First-principles data

* clean (100)-oriented TiN surface, bis(cyclopentadienyl)dihydridomolybdenum adsorbed on a full inhibitor layer of bis(dimethylamino)dimethylsilane (bound by SiMe2(NMe2)2 → SiC4H12N* + C2H6N*; 1.1 per nm²), less one molecule per cell,, 1.78 nm² supercell: optB88-vdW//r²SCAN+rVV10 (remark: not checked against measurements) molecular adsorption energy (negative if bound) -1.97 eV
* CH3C(CH)NC(ads) → CH3CCH(ads) + CN(ads) on mixed-terminated (Ni/Si) NiSi(111): harmonic transition-state theory on r²SCAN+rVV10//rev-vdW-DF2 (remark: the same calculation in rev-vdW-DF2 missed its lab check on barriers) log10 of the backward rate constant in s⁻¹ (300 °C, per site at unit coverages) 0.8
* SiMe3F adsorbed on β-Si3N4(0001) with 6.0 NH2 and 6.0 NH per nm², molecularly adsorbed at 0.67 per nm²: rev-vdW-DF2//r²SCAN+rVV10 (remark: not checked against measurements) adsorption energy (negative if bound) -0.37 eV
* gaseous YBr3, name: yttrium tribromide: binary-encounter-Bethe (BEB) theory on Hartree-Fock orbitals with an ωB97M-V threshold (remark: not checked against measurements; Hartree-Fock's electronic state may differ from DFT's) total electron-impact ionization cross section at 12 eV 0.389 Å², total electron-impact ionization cross section at 15 eV 3.39 Å², total electron-impact ionization cross section at 20 eV 7.66 Å², total electron-impact ionization cross section at 30 eV 12.3 Å², total electron-impact ionization cross section at 50 eV 15.3 Å², total electron-impact ionization cross section at 70 eV 15.5 Å²
* In-Ga-Zn oxide (amorphous, 4:2:3 metal atomic ratio), O atom (neighbours Ga at 1.89 Å (which has 4 O), Ga at 2.11 Å (5 O), In at 2.16 Å (5 O), Zn at 2.17 Å (4 O); 1.68 Å from the defect) at an O vacancy (charge +2; the missing O was bonded to 1 In, 1 Ga and 1 Zn; nearest metals Zn at 2.0 Å, Ga at 2.5 Å, In at 2.5 Å, Zn at 3.2 Å and Ga at 3.6 Å), broadening width 1 eV, energies corrected to reproduce the experimental peak in ZnO: LAK with a full core hole on r²SCAN geometries (remark: not checked against measurements; a learned potential made the glass) peak cross-section of the O K-edge absorption (1st of 2 peaks) 1.52 Mb, peak cross-section of the O K-edge absorption (2nd of 2 peaks) 0.78 Mb
* amorphous In-Ga-Zn oxide (In:Ga:Zn = 5:1:3), O atom (bonded to 1 In and 2 Zn; to 2 In and 2 Zn without the defect; 2.81 Å from the defect) at interstitial H (charge -1; as a hydroxyl; nearest metals Zn at 2.4 Å, Zn at 2.5 Å, In at 2.5 Å, In at 2.9 Å and In at 3.3 Å): LAK on r²SCAN geometries (remark: such values missed their lab check; a learned potential made the glass; it may ionize in a larger cell; metals trap two of the electrons, and in HSE06 such forms are almost never as stable as charge +1; includes a lasting rearrangement of the glass) quadrupole coupling C_Q of ¹⁷O -2.95 MHz
* Σ27 (115)[1-10] symmetric tilt grain boundary in CsCl-type RhAl: r2SCAN meta-GGA (remark: not checked against measurements) grain boundary energy 1.469 J/m², excess volume per area 0.41 Å
* copper diffusion along the (10-12)[1-210] symmetric tilt grain boundary in hexagonal close-packed ruthenium: r2SCAN meta-GGA (remark: this method missed its lab check) activation energy including any defect formation (along [1-210]) 3.65 eV, activation energy including any defect formation (along [10-1-1]) 3.93 eV
* Mg interstitial in a-AlN, cell average, taking the minimum-energy configuration from each cell: PBEsol on r²SCAN geometries (remark: not checked against measurements; a learned potential made the glass; a charge between them is left out, as it didn't stay on the guest) transition level above valence band (+2/0) 1.55 eV
* underdense amorphous InGaZnO4 of density 5.24 g/cm³, Zn atom (bonded to 4 O at 1.86 to 2.38 Å), defect-free quenched configuration #3: r²SCAN with semicore states (remark: such values missed their lab check; a learned potential made the glass) quadrupole coupling C_Q of ⁶⁷Zn 43.5 MHz
* gaseous TiMeCl, name: chloro(methyl)titanium: ωB97M-V//ωB97X-D3(BJ) Ti 3d share of the orbital emptied by vertical ionization 56 %, Ti 4s share of the orbital emptied by vertical ionization 35 %, share of the orbital emptied by vertical ionization that lies outside the free atoms' occupied shells 4 %, root-mean-square radius of the orbital emptied by vertical ionization 1.5 Å
* the gas-phase dissociative ionization e⁻ + WOF2 → WF2 + O⁺ + 2 e⁻: CCSD(T)//ωB97X-D3(BJ) (remark: not checked against measurements; a ground state's spin is unsure) thermochemical threshold energy at 0 K 21.02 eV
* SiIN(C(CH3)(NCH3))(CH3) adsorbed on Sc/Si-terminated ScSi(010) (axes c < a < b): RPBE//rev-vdW-DF2 (remark: the same calculation in rev-vdW-DF2 missed its lab check; the program warned about an electronic state; some starts fell apart, so it may be short-lived) formation energy (against CH4(g), NH3(g), SiH4(g), HI(g) and H2(g)) 3.80 eV
* decomposition of chemisorbed or physisorbed CH3Cl to surface-bound CH3 and Cl on Al/Ir-terminated IrAl(110): rev-vdW-DF2 C-Cl distance in the transition state (breaking bond) 2.63 Å, magnitude of the transition state's imaginary frequency (rigid slab) 153 cm-1, net Bader charge on the adsorbate in the transition state -0.46 e, zero-point correction to the forward barrier -0.13 eV
* isolated Fe⁰–Nb⁰ atom pair, lowest-energy electronic solution found, head-on encounter, energy as ECM: scalar-relativistic MP2 (remark: not checked against measurements) distance of closest approach (at 100 eV) 0.982 Å, distance of closest approach (at 300 eV) 0.792 Å, distance of closest approach (at 1000 eV) 0.594 Å, distance of closest approach (at 3000 eV) 0.4131 Å
* In-Ga-Zn oxide (amorphous, 2:1:1 metal atomic ratio), In atom (neighbours O at 2.03, 2.04, 2.14, 2.24 and 2.34 Å; nearest metal Ga at 3.03 Å), defect-free quenched configuration #6: r2SCAN meta-GGA (remark: not checked against measurements; a learned potential made the glass) initial-state In 1s binding-energy shift (relative to its element's mean in the defect-free film) 0.00 eV
* the gas-phase ion-pair formation e⁻ + SnF4(PMe3) → SnF3(PMe3)⁺ (as loosely held pieces) + F⁻ + e⁻: B2GP-PLYP-D3(BJ)//ωB97X-D3(BJ) (remark: not checked against measurements) thermochemical threshold energy at 0 K 6.38 eV
* gaseous SnH2Cl, name: chlorodihydridotin: CCSD(T)//ωB97X-D3(BJ) (remark: not checked against measurements) vertical ionization energy 8.73 eV, adiabatic ionization energy 7.84 eV, vertical electron affinity 1.91 eV, adiabatic electron affinity 2.58 eV, anion vertical detachment energy 3.07 eV
* the gas-phase oxidative addition Ir(EtCp)(CO) + H2 → IrH2(EtCp)(CO): ωB97X-D3(BJ) activation entropy at 298 K and 1 bar (from separated reactants, triplet path) -107.4 J/(mol K), zero-point contribution to the activation enthalpy (from separated reactants, triplet path) 1.9 kJ/mol
* parallel bilayer of GaSe-type AlS on H-MoTe2 in AbA BccB stacking, anion positions in capital letters, lowest plane first, strained to remove the lattice mismatch: rev-vdW-DF2 in Quantum ESPRESSO on VASP's geometries (remark: not checked against measurements) electrostatic potential step (vacuum above minus below) 47.8 mV
* t-ZrO2:Sr (P42/nmc) with 3.12% Sr on the cation sublattice and 1.56% charge-compensating V_O on the O sublattice, in-plane lattice fixed to the polar phase's (001) plane at +1% biaxial strain, most stable orientation of this phase, one Zr31SrO63 special quasirandom structure: r²SCAN+rVV10 (remark: the tetragonal cell is distorted, and is tetragonal only on average) mean Bader charge of Sr 1.60 e, mean Bader charge of Zr 2.69 e, mean Bader charge of O -1.35 e
* amorphous gallium zinc oxide with an atomic Ga:Zn ratio of 1:1, O atom (bonded to 2 Ga and 2 Zn; 3.28 Å from the defect) at interstitial H (charge -1; as a hydroxyl; nearest metals Ga at 2.4 Å, Ga at 2.5 Å, Zn at 2.5 Å, Ga at 2.7 Å and Ga at 2.9 Å): r2SCAN meta-GGA (remark: not checked against measurements; a learned potential made the glass; metals trap two of the electrons, and in HSE06 such forms are almost never as stable as charge +1; includes a lasting rearrangement of the glass; without the cell's charged background, about 0.2 eV higher per unit of positive charge; with the core hole its sign may differ) initial-state O 1s binding-energy shift (relative to its element's mean in the defect-free film) -0.28 eV, initial-state O 1s binding-energy shift (relative to the same atom without the defect) 0.00 eV
* Al7Ca3Cu2 (R-3m, #166), after r2SCAN structural relaxation: PBEsol + Boltzmann transport with a constant mean free path (remark: not checked against measurements) transverse orbital magnetoresistance Δρ/ρ (averaged over three axes, with field times mean free path at 100 T nm) 3.1 %, transverse orbital magnetoresistance Δρ/ρ (averaged over three axes, with field times mean free path at 1000 T nm) 62 %, longitudinal orbital magnetoresistance Δρ/ρ (averaged over three axes, with field times mean free path at 100 T nm) 1.1 %, longitudinal orbital magnetoresistance Δρ/ρ (averaged over three axes, with field times mean free path at 1000 T nm) 19 %
* the reaction SiH2F* → SiH2* + F* on Rh(211): RPBE//rev-vdW-DF2 (remark: a bond is so stretched that an adsorbate may be little more than its pieces; only an estimate, as no saddle converged) activation barrier from the adsorbed reactant 1.21 eV